Simulation summary

Q: What does r2SCAN+rVV10 give for a substitutional Mn impurity at the Pb site in rock-salt lead monoselenide (Fm-3m)?
A: The nearest-neighbour distance d_NN of Mn (neighbour: Se), charge 0 is 2.69 angstrom and the magnitude of the Mn displacement from its lattice site for defect charge 0 is 0.03 angstrom.